## missing Si atom near the SiO$_{2}$/4H-SiC(1$\bar{1}$00) interface, distance to interface 2: 5.6 Å, within 4H-SiC, site coordination: 4 C
DFT (r2SCAN) results
remark: one site in one model; the same calculation in HSE06 missed its lab check
effective Hubbard correlation energy U of the defect at charge -2: 0.40 eV
effective Hubbard correlation energy U of the defect at charge -3: 0.48 eV